PBEsol run on Re transport along the Σ11 (113)/[1-10] symmetric tilt grain boundary in face-centred cubic Rh (remark: the same calculation in r2SCAN missed its lab check; not relaxed in its magnetic state) finished: segregation energy relative to the most stable site in bulk Rh (negative = favourable) = -0.02 eV